* the aqueous cleavage of the Si-O bond of SiF3-OSi(OH)3 (a cluster model of SiO2) by H2SO4, 3 further explicit waters, etchant at 1 mol/L, its parts already together, associative path: ωB97M-V/C-PCM//B3LYP-D4 (remark: this method missed its lab check; the change with temperature is unreliable) log10 of the pseudo-first-order Eyring rate constant per bond in s⁻¹ at 80 °C and 1 mol/L preassociated etchant 1.8, log10 of the pseudo-first-order Eyring rate constant per bond in s⁻¹ at 160 °C and 1 mol/L preassociated etchant 1.8
* aqueous cleavage of the Si-C bond of Si(OH)3-CH2OH (a cluster model of a low-k film, as made or after a plasma) by OH⁻, 3 further explicit waters, etchant at 1 mol/L, associative path: DLPNO-CCSD(T)/CBS//B3LYP-D4 plus ωB97M-V/SMD solvation (remark: this method missed its lab check; the change with temperature is unreliable) log10 of the pseudo-first-order Eyring rate constant per bond in s⁻¹ at 80 °C and 1 mol/L etchant -4.4
* NH<sub>4</sub>⁺-assisted cleavage by F⁻ of the Si–O bond in a Si(OSiH<sub>3</sub>)F<sub>2</sub>-OSiH<sub>3</sub> cluster representing SiO<sub>2</sub> in water, 3 further explicit waters, etchant at 1 mol/L, its parts already together, associative path: PBE0-D3(BJ)/SMD//B3LYP-D4 (remark: this method missed its lab check; the change with temperature is unreliable) log10 of the pseudo-first-order Eyring rate constant per bond in s⁻¹ at 80 °C and 1 mol/L preassociated etchant 3.6
* H<sub>2</sub>F<sub>3</sub>⁻-mediated cleavage of the Si-O bond of Si(OH)<sub>3</sub>-OH in water, 3 further explicit waters, etchant at 1 mol/L, associative path: r²SCAN-D4/SMD//B3LYP-D4 (remark: this method missed its lab check; the change with temperature is unreliable) log10 of the pseudo-first-order Eyring rate constant per bond in s⁻¹ at 80 °C and 1 mol/L etchant 4.8
* silicon oxidation by aqueous H<sub>2</sub>O<sub>2</sub> in the cluster approximation (Si-Si bond of Si(OH)<sub>3</sub>-SiH<sub>3</sub>), 3 further explicit waters, etchant at 1 mol/L, multistep oxidation: r²SCAN-D4/SMD//B3LYP-D4 (remark: this method missed its lab check; the change with temperature is unreliable) log10 of the pseudo-first-order Eyring rate constant per bond in s⁻¹ at 80 °C and 1 mol/L etchant 2.6
* Si–N bond scission by aqueous HF/HCl in the SiN_x model cluster Si(NH<sub>2</sub>)<sub>2</sub>(OH)-NHSiH<sub>3</sub>, 3 further explicit waters, etchant at 1 mol/L, its parts already together, associative path: LC-ωPBE-D3(BJ)/SMD//B3LYP-D4 (remark: this method missed its lab check; the change with temperature is unreliable; probably overstates the barrier, as another protonated group would leave first; ωB97M-V's Si-N barriers are far below those from measured etch rates) log10 of the pseudo-first-order Eyring rate constant per bond in s⁻¹ at 80 °C and 1 mol/L preassociated etchant 6.5
* the aqueous oxidation of the Ge-Ge bond of Ge(GeH3)(SiH3)(OH)-GeH3 (a cluster model of SiGe) by HO2⁻, 3 further explicit waters, etchant at 1 mol/L, one-step oxidation: r²SCAN-D4/SMD//B3LYP-D4 (remark: this method missed its lab check; the change with temperature is unreliable; ωB97M-V's barriers for Ge and SiGe are far above those from measured etch rates) log10 of the pseudo-first-order Eyring rate constant per bond in s⁻¹ at 80 °C and 1 mol/L etchant 5.7
* the aqueous cleavage of the Si-F bond of SiF3-F by HO2⁻ (keeping its O-O bond), 3 further explicit waters, etchant at 1 mol/L, associative path: ωB97M-V/C-PCM//B3LYP-D4 (remark: this method missed its lab check; the change with temperature is unreliable) log10 of the pseudo-first-order Eyring rate constant per bond in s⁻¹ at 80 °C and 1 mol/L etchant 2.5
* the aqueous cleavage of the Ge-Ge bond of GeH(GeH3)(SiH3)-GeH3 (a cluster model of SiGe) by HF, 3 further explicit waters, etchant at 1 mol/L, direct path with no adduct: r²SCAN-D4/SMD//B3LYP-D4 (remark: this method missed its lab check; the change with temperature is unreliable; ωB97M-V's barriers for Ge and SiGe are far above those from measured etch rates) log10 of the pseudo-first-order Eyring rate constant per bond in s⁻¹ at 80 °C and 1 mol/L etchant -12.5
* breaking of the In-Sb bond in a cluster model of InSb, In(OH)<sub>2</sub>(H<sub>2</sub>O)-SbH<sub>2</sub>, on reaction with OH⁻ in the aqueous phase, 3 further explicit waters, etchant at 1 mol/L, hydrolysis: ωB97M-V/C-PCM//B3LYP-D4 (remark: this method missed its lab check; the change with temperature is unreliable; the metal has fewer neighbors than in many solids, so may react far more easily than its film; the metal may hold too few waters; ωB97M-V's barriers on metals are below measured ones) log10 of the pseudo-first-order Eyring rate constant per bond in s⁻¹ at 80 °C and 1 mol/L etchant -4.8
* aqueous-phase Ge–H bond breaking by the OH⁻ ion in GeH(GeH<sub>3</sub>)<sub>2</sub>-H (a molecular model of germanium), 6 further explicit waters, etchant at 1 mol/L, direct path with no adduct: r²SCAN-D4/SMD//B3LYP-D4 (remark: this method missed its lab check; the change with temperature is unreliable; ωB97M-V's barriers for Ge and SiGe are far above those from measured etch rates) log10 of the pseudo-first-order Eyring rate constant per bond in s⁻¹ at 80 °C and 1 mol/L etchant -6.2
* water-induced V–O bond scission in aqueous VO(OH)<sub>2</sub>-OVO(OH)<sub>2</sub> (a molecular model of V<sub>2</sub>O<sub>5</sub>), 3 further explicit waters, in pure water, hydrolysis: r²SCAN-D4/SMD//B3LYP-D4 (remark: this method missed its lab check; the change with temperature is unreliable; the metal has fewer neighbors than in many solids, so may react far more easily than its film; the metal may hold too few waters; ωB97M-V's barriers on metals are below measured ones; forms with a further bridge, which can be much lower, were left out) decadic logarithm of the Eyring–Polanyi rate per bond in s⁻¹ at 80 °C in neat water 2.2, decadic logarithm of the Eyring–Polanyi rate per bond in s⁻¹ at 160 °C in neat water 2.2
* water-induced Si–Si bond scission in the Si(SiH<sub>3</sub>)<sub>2</sub>(OH)-SiH<sub>3</sub> cluster model of silicon in aqueous solution, 1 further explicit water, in pure water, direct path with no adduct: r²SCAN-D4/SMD//B3LYP-D4 (remark: this method missed its lab check; the change with temperature is unreliable) decadic logarithm of the Eyring–Polanyi rate per bond in s⁻¹ at 80 °C in neat water -7.0, decadic logarithm of the Eyring–Polanyi rate per bond in s⁻¹ at 160 °C in neat water -4.7
* the aqueous cleavage of the Si-C bond of Si(CH3)2(OH)-CH3 (a cluster model of a low-k organosilicate) by HF2⁻, 3 further explicit waters, etchant at 1 mol/L, direct path with no adduct: LC-ωPBE-D3(BJ)/SMD//B3LYP-D4 (remark: this method missed its lab check; the change with temperature is unreliable; B3LYP-D4 and ωB97M-V disagree, so the saddle may be misplaced) log10 of the pseudo-first-order Eyring rate constant per bond in s⁻¹ at 80 °C and 1 mol/L etchant -14.1
* aqueous cleavage of the Si-O bond of Si(OH)-O at a corner of the prism Si6O9, on the edge between its two triangles, whose other corners bear H (a cluster model of SiO2) by HF2⁻, 3 further explicit waters, etchant at 1 mol/L, associative path: r²SCAN-D4/SMD//B3LYP-D4 (remark: this method missed its lab check; the change with temperature is unreliable) log10 of the pseudo-first-order Eyring rate constant per bond in s⁻¹ at 80 °C and 1 mol/L etchant 4.6
* the aqueous cleavage of the Si-Ge bond of Si(OH)3-GeH3 (a cluster model of SiGe) by HF2⁻, 3 further explicit waters, etchant at 1 mol/L, associative path: LC-ωPBE-D3(BJ)/SMD//B3LYP-D4 (remark: this method missed its lab check; the change with temperature is unreliable; ωB97M-V's barriers for Ge and SiGe are far above those from measured etch rates) log10 of the pseudo-first-order Eyring rate constant per bond in s⁻¹ at 80 °C and 1 mol/L etchant 1.9
* Ge–Ge bond scission by HF<sub>2</sub>⁻ in water for the germanium model cluster GeH(OH)<sub>2</sub>–GeH<sub>3</sub>, 3 further explicit waters, etchant at 1 mol/L, associative path: LC-ωPBE-D3(BJ)/SMD//B3LYP-D4 (remark: this method missed its lab check; the change with temperature is unreliable; ωB97M-V's barriers for Ge and SiGe are far above those from measured etch rates) log10 of the pseudo-first-order Eyring rate constant per bond in s⁻¹ at 80 °C and 1 mol/L etchant -9.8
* breaking of the Si-O bond in a cluster model of SiO<sub>2</sub>, Si(OH)F<sub>2</sub>-OSiH<sub>3</sub>, on reaction with H<sub>2</sub>PO<sub>4</sub>⁻ in the aqueous phase, 3 further explicit waters, etchant at 1 mol/L, associative path: ωB97M-V/C-PCM//B3LYP-D4 (remark: this method missed its lab check; the change with temperature is unreliable) log10 of the pseudo-first-order Eyring rate constant per bond in s⁻¹ at 80 °C and 1 mol/L etchant 6.9, log10 of the pseudo-first-order Eyring rate constant per bond in s⁻¹ at 160 °C and 1 mol/L etchant 6.2
* aqueous cleavage of the Si-O bond of Si(CH2Cl)(OH)2-OSiH3 (a cluster model of a low-k film or a silane's monolayer) by acid hydrolysis with H3O⁺, 3 further explicit waters, etchant at 1 mol/L, associative path: LC-ωPBE-D3(BJ)/SMD//B3LYP-D4 (remark: this method missed its lab check; the change with temperature is unreliable; probably too high, as the hydronium must stay beside the bond) log10 of the pseudo-first-order Eyring rate constant per bond in s⁻¹ at 80 °C and 1 mol/L etchant -2.7, log10 of the pseudo-first-order Eyring rate constant per bond in s⁻¹ at 160 °C and 1 mol/L etchant -1.8
* reaction [BF<sub>3</sub>–F]⁻(aq) + H2O (B–F bond scission), 3 further explicit waters, in pure water, direct path with no adduct: ωB97M-V/C-PCM//B3LYP-D4 (remark: this method missed its lab check; the change with temperature is unreliable) decadic logarithm of the Eyring–Polanyi rate per bond in s⁻¹ at 80 °C in neat water -9.5, decadic logarithm of the Eyring–Polanyi rate per bond in s⁻¹ at 160 °C in neat water -6.1
* HCl-induced Hf–N bond rupture in the oxidized hafnium nitride surface model Hf(OH)<sub>3</sub>-NH<sub>2</sub> under aqueous conditions, 3 further explicit waters, etchant at 1 mol/L, its parts already together, a path on which the metal first binds the new group: PBE0-D3(BJ)/SMD//B3LYP-D4 (remark: this method missed its lab check; the change with temperature is unreliable; the metal has fewer neighbors than in many solids, so may react far more easily than its film; the metal may hold too few waters; ωB97M-V's barriers on metals are below measured ones) log10 of the pseudo-first-order Eyring rate constant per bond in s⁻¹ at 80 °C and 1 mol/L preassociated etchant 4.2
* cleavage of the Si-N bond in Si(NHSiH<sub>3</sub>)F<sub>2</sub>-NHSiH<sub>3</sub> (a Si3N4 model cluster) by aqueous F⁻, 3 further explicit waters, etchant at 1 mol/L, associative path: PBE0-D3(BJ)/SMD//B3LYP-D4 (remark: this method missed its lab check; the change with temperature is unreliable; ωB97M-V's Si-N barriers are far below those from measured etch rates) log10 of the pseudo-first-order Eyring rate constant per bond in s⁻¹ at 80 °C and 1 mol/L etchant 2.8
* the aqueous cleavage of the Si-Si bond of Si(OH)3-SiH3 (a cluster model of silicon) by HF with HCl, 3 further explicit waters, etchant at 1 mol/L, its parts already together, associative path: DLPNO-CCSD(T)/CBS//B3LYP-D4 plus ωB97M-V/SMD solvation (remark: this method missed its lab check; the change with temperature is unreliable) log10 of the pseudo-first-order Eyring rate constant per bond in s⁻¹ at 80 °C and 1 mol/L preassociated etchant -2.5
* oxidation of the Si-Si bond in the silicon cluster model Si(OH)<sub>3</sub>-SiH<sub>3</sub> by aqueous H<sub>2</sub>O<sub>2</sub>/HF, 3 further explicit waters, etchant at 1 mol/L, its parts already together, multistep oxidation: PBE0-D3(BJ)/SMD//B3LYP-D4 (remark: this method missed its lab check; the change with temperature is unreliable) log10 of the pseudo-first-order Eyring rate constant per bond in s⁻¹ at 80 °C and 1 mol/L preassociated etchant -0.5
* the aqueous cleavage of the Si-N bond of Si(OH)3-NHCH3 (a cluster model of SiCN) by OH⁻, 3 further explicit waters, etchant at 1 mol/L, associative path: PBE0-D3(BJ)/SMD//B3LYP-D4 (remark: this method missed its lab check; the change with temperature is unreliable; ωB97M-V's Si-N barriers are far below those from measured etch rates) log10 of the pseudo-first-order Eyring rate constant per bond in s⁻¹ at 80 °C and 1 mol/L etchant 4.3
* SiF<sub>3</sub>–CH<sub>3</sub> + HF<sub>2</sub>⁻(aq) (Si–C cleavage, low-k SiCOH cluster model), 6 further explicit waters, etchant at 1 mol/L, associative path: r²SCAN-D4/SMD//B3LYP-D4 (remark: this method missed its lab check; the change with temperature is unreliable) log10 of the pseudo-first-order Eyring rate constant per bond in s⁻¹ at 80 °C and 1 mol/L etchant -3.3
* HF<sub>2</sub>⁻-induced Si–O scission of Si(NH<sub>2</sub>)<sub>3</sub>-OSiH<sub>3</sub> (SiON cluster model) in water, 3 further explicit waters, etchant at 1 mol/L, associative path: PBE0-D3(BJ)/SMD//B3LYP-D4 (remark: this method missed its lab check; the change with temperature is unreliable; probably overstates the barrier, as another protonated group would leave first) log10 of the pseudo-first-order Eyring rate constant per bond in s⁻¹ at 80 °C and 1 mol/L etchant 0.8
* water-induced Sn–O bond scission in aqueous Sn(OH)<sub>3</sub>-OSn(OH)<sub>3</sub> (a molecular model of SnO<sub>2</sub>), 4 further explicit waters, in pure water, hydrolysis: LC-ωPBE-D3(BJ)/SMD//B3LYP-D4 (remark: this method missed its lab check; the change with temperature is unreliable; the metal has fewer neighbors than in many solids, so may react far more easily than its film; the metal may hold too few waters; ωB97M-V's barriers on metals are below measured ones; forms with a further bridge, which can be much lower, were left out) decadic logarithm of the Eyring–Polanyi rate per bond in s⁻¹ at 80 °C in neat water 6.1, decadic logarithm of the Eyring–Polanyi rate per bond in s⁻¹ at 160 °C in neat water 7.3
* aqueous etch step in which OH⁻ breaks the Si-N bond of Si(NH<sub>2</sub>)<sub>2</sub>-NH in silicon nitride modeled as the ring cluster Si(NH<sub>2</sub>)<sub>2</sub>NH(SiH<sub>2</sub>NH), 3 further explicit waters, etchant at 1 mol/L, associative path: DLPNO-CCSD(T)/CBS//B3LYP-D4 plus ωB97M-V/SMD solvation (remark: this method missed its lab check; the change with temperature is unreliable; ωB97M-V's Si-N barriers are far below those from measured etch rates) log10 of the pseudo-first-order Eyring rate constant per bond in s⁻¹ at 80 °C and 1 mol/L etchant 2.3
* the aqueous cleavage of the Sn-O bond of Sn(OH)3-OZn(OH)(H2O)2 (a cluster model of an oxide of In, Ga, Zn or Sn, such as IGZO or ITO) by HF with H3O⁺, 3 further explicit waters, etchant at 1 mol/L, its parts already together, a path on which the metal first binds the new group: PBE0-D3(BJ)/SMD//B3LYP-D4 (remark: this method missed its lab check; the change with temperature is unreliable; the metal has fewer neighbors than in many solids, so may react far more easily than its film; the metal may hold too few waters; ωB97M-V's barriers on metals are below measured ones; forms with a further bridge, which can be much lower, were left out) log10 of the pseudo-first-order Eyring rate constant per bond in s⁻¹ at 80 °C and 1 mol/L preassociated etchant 8.0
* ring-opening reaction between aqueous OH⁻ and the strained-SiO<sub>2</sub> model compound Si(OH)<sub>2</sub>O(SiH<sub>2</sub>O)<sub>2</sub> via Si–O scission at Si(OH)<sub>2</sub>-O, 3 further explicit waters, etchant at 1 mol/L, associative path: LC-ωPBE-D3(BJ)/SMD//B3LYP-D4 (remark: this method missed its lab check; the change with temperature is unreliable) log10 of the pseudo-first-order Eyring rate constant per bond in s⁻¹ at 80 °C and 1 mol/L etchant 4.4
* aqueous cleavage of the Si-O bond of SiF2-O in the ring SiF2O(SiH2O)4 (a cluster model of SiO2) by HF2⁻, 3 further explicit waters, etchant at 1 mol/L, associative path: r²SCAN-D4/SMD//B3LYP-D4 (remark: this method missed its lab check; the change with temperature is unreliable) log10 of the pseudo-first-order Eyring rate constant per bond in s⁻¹ at 80 °C and 1 mol/L etchant 7.9